Compound & Symmetry & Case & Method & Quadrupole coupling eQVzz/h of ¹¹B [MHz] & Net spin on the atom (in its Voronoi cell) [electrons] \\
\hline
h-BN & P6$_3$/mmc, no. 194 & nitrogen–vacancy defect pair ($\mathrm{N_{B}}$–$\mathrm{V_{B}}$), at the measured lattice, charge 0, spin 1/2, about Cs symmetry, nucleus: B with 3 N at 1.39 to 1.47 Å, 1.39 Å from the atom with the most spin & r²SCAN on HSE06 geometries & 3.67 & -0.006 \\